Simulation summary

With DFT (PBEsol), we obtain for the (010) surface plane of UCoGe (Pnma) (t_film = 6.5 Å) a total magnetic moment per atom of 0.35 μB per atom.
Calculations on a (001)-cut slab of NdTeCl (thickness ≈ 8 Å, S substituted for the outermost Te) with DFT-LDA yield a total magnetic moment per atom of 1.00 μB per atom.
Calculations on SrVAlS4 (P4/nbm) with SCAN yield a total magnetic moment per atom of 0.29 μB per atom.
Calculations on Sc3MnS4 (Pm-3m) with HSE06 hybrid DFT yield a total magnetic moment per atom of 0.44 μB per atom.